Q: What does PBEsol give for tetragonal Mo4CP [I422, #97]?
A: The volume is 13 Å³ per atom.